Computed values

According to r²SCAN, the (11$\bar{2}$0) face of ordered Mg$_{0.4}$Zn$_{0.6}$S$_{0.6}$Te$_{0.4}$ (R3m) (4.1-Å-thick slab) has a γ$_{surf}$ of 0.3 J/m^2.
According to PBEsol, the (001) surface of HfTi2Sb (Cmcm) (7.8 Å film) has a γ$_{surf}$ of 2.0 J/m^2.
According to HSE06, the (101) surface of Rb2TeO2F4 (I4/m) (15.3 Å film) has a γ$_{surf}$ of 0.1 J/m^2.
According to HSE06, the (100) face of In$_4$SnTe$_5$ (I4/mmm) (4.4-Å-thick slab) (remark: doubtful: it includes the strain energy of another functional's geometry) has a γ$_{surf}$ of 0.1 J/m^2.
At the LDA level, the (11$\bar{2}$0) face of GeSi$_3$C (R$\bar{3}$m) (5.4-Å-thick slab) (remark: doubtful: it includes the strain energy of another functional's geometry) shows a γ$_{surf}$ of 1.1 J/m^2.
According to PET-OMat-S (machine-learned potential), the (10-10) surface of FeCoSi (P-62m) (15.2 Å film) has a γ$_{surf}$ of 2.4 J/m^2.
At the r²SCAN level, the (11$\bar{2}$0) face of InGa$_2$B$_2$Sb$_5$ (R3m) (6.1-Å-thick slab) shows a γ$_{surf}$ of 0.3 J/m^2.
According to MACE-MPA-0 (machine-learned potential), the (110) face of RhNiCuGa (F$\bar{4}$3m) (4.1-Å-thick slab) has a γ$_{surf}$ of 1.4 J/m^2.
According to r²SCAN, the (110) face of Ba$_2$Se$_3$ (I4$_1$md) (8.6-Å-thick slab) has a γ$_{surf}$ of 0.4 J/m^2.
At the r²SCAN level, the (101) face of Sc$_5$Pd$_4$Au (P4/mmm) (12.8-Å-thick slab) shows a γ$_{surf}$ of 1.6 J/m^2.
At the PET-OMAD-S (machine-learned potential) level, the (100) face of SrZn$_3$ (Pmmn) (4.3-Å-thick slab) shows a γ$_{surf}$ of 0.8 J/m^2.
At the WC level, the (110) surface of Zr3Ti2Ag (P4/mmm) (4.3 Å film) (remark: doubtful: it includes the strain energy of another functional's geometry) shows a γ$_{surf}$ of 1.6 J/m^2.
At the HISS level, the (11$\bar{2}$0) face of Co$_3$NiCu$_2$ (P$\bar{6}$m2) (7.4-Å-thick slab) (remark: doubtful: it includes the strain energy of another functional's geometry) shows a γ$_{surf}$ of 1.0 J/m^2.
At the PBEsol level, the (100) surface of SrIn2I4 (C2/m) (18.2 Å film) shows a γ$_{surf}$ of 0.1 J/m^2.
At the HSE06 level, the (001) face of K2NiF4-type distrontium ruthenate (19.0-Å-thick slab) (remark: doubtful: it includes the strain energy of another functional's geometry) shows a γ$_{surf}$ of 0.7 J/m^2.
At the N12 level, the (10-10) surface of Ni3Au2CuSn6 (P-31m) (18.3 Å film) (remark: doubtful: it includes the strain energy of another functional's geometry) shows a γ$_{surf}$ of 1.0 J/m^2.
At the r²SCAN level, the (11-20) surface of corundum-type Ti2O3 (R-3c) (7.6 Å film) shows a γ$_{surf}$ of 1.4 J/m^2.
At the BLYP level, the (010) face of WSi$_2$C$_3$ (Imm2) (9.6-Å-thick slab) (remark: doubtful: it includes the strain energy of another functional's geometry) shows a γ$_{surf}$ of 1.4 J/m^2.
According to HSE06, the (001) surface of RbSbO2 (C2/c) (7.0 Å film) has a γ$_{surf}$ of 0.3 J/m^2.
At the WC level, the (100) face of SrTe$_2$ (I4/mcm) (13.8-Å-thick slab) (remark: doubtful: it includes the strain energy of another functional's geometry) shows a γ$_{surf}$ of 0.5 J/m^2.
At the r2SCAN+SOC level, the (101) face of Zr$_4$AuGa (P4/mcc) (8.4-Å-thick slab) (remark: doubtful: it includes the strain energy of another functional's geometry) shows a γ$_{surf}$ of 1.7 J/m^2.
At the r²SCAN level, the (100) face of MgPt$_5$Al$_2$ (I4/mmm) (8.0-Å-thick slab) shows a γ$_{surf}$ of 1.8 J/m^2.
At the PET-MAD-S 1.6 (machine-learned potential) level, the (11$\bar{2}$0) face of Cs$_2$SiH$_6$ (P$\bar{3}$m1) (5.7-Å-thick slab) shows a γ$_{surf}$ of 0.3 J/m^2.
At the LDA level, the (100) face of ThCr2Si2-type NpFe$_2$Ge$_2$ (4.0-Å-thick slab) shows a γ$_{surf}$ of 1.3 J/m^2.